Simulation summary

Ti2FeAl3 (P63/mmc); SOGGA; electronic density of states near the Fermi level (within about 0.4 eV) 1.094 states/eV per atom; electron spin polarization in an energy window around E_F 0.71 %; largest local spin magnetic moment μ_spin 0.159 Bohr magnetons